With DFT-PBEsol, we obtain for Si in place of Al at the Σ11 (113)[1-10] symmetric tilt boundary of an L1_2 Al3Sc bicrystal (1.11 nm² per solute atom) (remark: not checked against measurements) a lowest segregation energy, referenced to a substitutional site in bulk Al3Sc (negative values favour segregation) of -0.28 eV.